intermetallic Zr4CuGa (P4/mcc, tetragonal)
functional: HSE06
density of states within about 0.4 eV of the Fermi level: 0.949 states/eV per atom

ruthenium telluride (Ru2Te3) (R-3, rhombohedral)
functional: PET-OMat-S (machine-learned potential)
bulk modulus: 59 GPa